First-principles data

Formula	Space group	Functional	Optical dielectric constant
CsPbBr$_{3}$	P6$_{3}$/mmc, #194	r2SCAN	3.57